Calculated properties

We ran r2SCAN on r2SCAN+rVV10 geometries on a surface O atom (bonded to H and Ta, and to Hf of the adsorbate; 0.9 Å below the adsorbate-free surface's top heavy atom; one of 2 alike) beside the adsorbed product of the step O-HfCl3* + H2O → O-HfCl2(OH)* + HCl (earlier: HfCl4 binds at O-H and loses Cl as HCl) on amorphous Ta2O5 with 4.7 OH per nm² (coverage 0.79 per nm²) (remark: one small patch, and a learned potential made the glass; the surface is metastable, as it has a lower form; the product may have lower forms) and found that its Bader charge of O (ground state) is -1.32 e, its Bader charge of O (with the core hole, counting its charge) is -0.83 e and its range of the initial-state O 1s shifts over the like atoms (highest less lowest) is 0.13 eV.

When a C_{O} center in monoclinic hafnia (space group P2_1/c) (defect charge +1, S = 1/2, O position (3 × Hf, d_avg = 2.08 Å), ~C1 point symmetry) is calculated with DFT-HSE06, the net spin on all the C atoms is 0.72 electrons, the net spin on all the Hf atoms is 0.07 electrons and the net spin on all the O atoms is 0.21 electrons.

When the Pt(CH3)2 + O → Pt(CH2)(CH3) + OH reaction with all species adsorbed on Pt(111) is calculated with rev-vdW-DF2 (remark: this method puts whole depositions too far uphill), the reaction energy (each species adsorbed separately) is -0.31 eV.

When a surface N atom (bonded to 2 H and Si, and to Hf of the adsorbate; 0.1 Å above the adsorbate-free surface's top heavy atom) beside the adsorbed product of the step Hf-N-H* + AlMe3 → Hf-N-AlMe2* + CH4 (earlier: HfCl4 binds at N-H and loses Cl as HCl, then NH3 replaces the grafted group's Cl with NH2, releasing HCl (three times)) on β-Si3N4(0001) with 6.0 NH2 and 6.0 NH per nm² (coverage 0.67 per nm²) is calculated with r2SCAN ΔSCF on r2SCAN+rVV10 geometries (remark: its lab check passed, but had no case like this; the product may have lower forms), the core-level N 1s binding energy (from the vacuum level of the adsorbate-free surface, calibrated to one measured line) is 402.52 eV, the core-level N 1s binding-energy shift (relative to the substrate's own line) is 2.10 eV, the initial-state part of the N 1s shift (relative to the substrate's own line) is 1.39 eV and the final-state (screening) part of the N 1s shift (relative to the substrate's own line) is 0.71 eV.

We ran rev-vdW-DF2 on Ni(tmeda)Cl2 adsorbed on Ni/Si-terminated NiSi(111) precovered with 2.6 Si per nm² (1.54 nm² cell, tmeda: tetramethylethylenediamine) (remark: an adsorbed state may be short-lived) and found that its shortest bond from adsorbate Ni to surface Si is 2.24 Å, its shortest bond from adsorbate Cl to surface Si is 2.40 Å, its shortest bond from adsorbate Cl to surface Ni is 2.48 Å, its longest Ni-N bond length within the adsorbate is 2.24 Å, its longest C-N bond length within the adsorbate is 1.48 Å and its C-C bond length within the adsorbate is 1.52 Å.

When the gas-phase dissociative ionization e⁻ + Zn(allyl)Cl → Zn(allyl) + Cl⁺ + 2 e⁻ is calculated with CCSD(T)//ωB97X-D3(BJ) (remark: not checked against measurements), the thermochemical threshold energy at 0 K is 17.52 eV.

We ran HSE06-D3(BJ)//r2SCAN+rVV10 on tris(acetylacetonato)ruthenium adsorbed on a full inhibitor layer of acetic acid (bound by AcOH + OH* → C2H3O2* + H2O; 3.4 per nm²), less one molecule per cell, on a-SiO2 slab with 4.1 surface OH per nm² (cell footprint 1.45 nm²) (remark: not checked against measurements; crowded by its periodic images; one patch of a glass that a learned potential made; the slab has a lower form) and found that its molecular adsorption energy (negative if bound) is -1.19 eV.

We ran LAK on r2SCAN geometries on an In atom (bonded to 6 O; 3.97 Å from the defect) at an O vacancy holding one H (charge -1; as H on metal; the missing O was bonded to 1 In and 2 Ga; nearest metals Zn at 1.7 Å, In at 1.8 Å, In at 2.3 Å, In at 2.4 Å and Ga at 3.5 Å) in In-Ga-Zn oxide (amorphous, 4:1:1 metal atomic ratio) (remark: such values missed their lab check, which had only other elements; a learned potential made the glass; metals trap two of the electrons, and in HSE06 such forms are almost never as stable as charge +1) and found that its quadrupole coupling C_Q of ¹¹⁵In is -177 MHz.

We ran DFT-HSE06 on polar orthorhombic (Pca21) Hf0.5Zr0.5O2 with Ho on 6.25% of the cation sites and compensating vacancies on 1.56% of the O sites (stress-free, one quasi-random Hf15Zr15Ho2O63 cell) (remark: not checked against measurements) and found that its Hill bulk modulus is 208 GPa and its Hill shear modulus is 104 GPa.

When the reaction Si-F + NH3 → Si-NH2 + HF of one molecule with one Si-F bond in F-doped silicon oxide (SiOF) with 7 at.% F (amorphous Si36F8O68 model) (at one typical bond of length 1.58 Å, where the Si under attack is bound to F at 1.58 Å and three O at 1.61, 1.61 and 1.61 Å, and the departing F to 1 Si) is calculated with rev-vdW-DF2 on r2SCAN+rVV10 geometries (remark: the same calculation in r2SCAN+rVV10 missed its lab check on reaction energies; the glass is a bond-switching model), the reaction energy (from the free gas and the empty glass, with the by-product removed to the gas, negative if favourable) is 0.66 eV.

We ran DFT-HSE06 on the Al_{Si}–Al_{Si} complex in silicon-I (charge -1, spin 1/2, about D3d symmetry, nucleus: Si with 4 Si at 2.35 to 2.36 Å, 7.59 Å from the atom with the most spin, mean of 6 alike) and found that its net spin on the atom (in its Voronoi cell) is 0.006 electrons and its net p spin on the atom (in its PAW sphere) is 0.002 electrons.

When the reaction Ru(C6H6)(tmm)* → Ru(tmm)* + C6H6* on Ru(0001) (tmm: trimethylenemethane) is calculated with harmonic transition-state theory on RPBE//rev-vdW-DF2 (remark: the path may rise further; only an estimate, as no saddle converged; the reactant is unbound in this method, so this means little), the log10 of the forward rate constant in s⁻¹ (200 °C) is 0.0, the log10 of the forward rate constant in s⁻¹ (300 °C) is 2.0 and the log10 of the forward rate constant in s⁻¹ (400 °C) is 3.5.

We ran rev-vdW-DF2 on Ni(CH2CHCH2) adsorbed on Si-terminated NiSi2(111) and found that its net Bader charge on the adsorbate is -0.72 e, its work function change on adsorption (one adsorbate per 1.15 nm²) is -0.44 eV and its highest harmonic wavenumber of the adsorbate is 3126 cm-1.

When an isolated pair of neutral H and Ag atoms (lowest electronic state found, positive if the Ag end is positive) is calculated with scalar-relativistic r2SCAN, the dipole moment (1.2 Å apart) is 2.13 D and the dipole moment (1.3 Å apart) is 2.30 D.

We ran ωB97M-V//ωB97X-D3(BJ) on the gas-phase reaction Mo(cyclo[CH2CHCHCHCHCHCH])(CO)2 + cyclo[NHSiH2NHSiH2] → MoH(cyclo[CH2CHCHCHCHCHCH])(cyclo[NSiH2NHSiH2])(CO)2 (second reactant: a molecular model of a silazane ring of two Si; surface modeled: silicon nitride) (remark: not checked against measurements; a structure keeps a stray imaginary mode) and found that its activation enthalpy at 298 K (from separated reactants, singlet path) is 8.1 kJ/mol.

We ran ωB97X-D3(BJ) on gaseous SiHFI2⁺ (doublet, cation of: fluorodiiodosilane) and found that its Hirshfeld charge on the Si atom is 0.46 e, its Hirshfeld charge on the H atom is 0.01 e, its Hirshfeld charge on the F atom is -0.14 e, its Hirshfeld charge on each I atom is 0.33 e, its Hirshfeld spin population on the Si atom is 0.01 and its Hirshfeld spin population on the H atom is 0.00.